Calculations on a (010)-oriented GaZnCuSe3 surface [Cm, #8] (7.9 Å slab) with LDA (remark: doubtful: it includes the strain energy of another functional's geometry) yield an E_surf of 0.55 J m⁻². With r²SCAN, we obtain for a (11-20)-oriented HgCdSeTe surface [R3m, #160] (4.5 Å slab) a VBM depth below vacuum of 5.58 eV.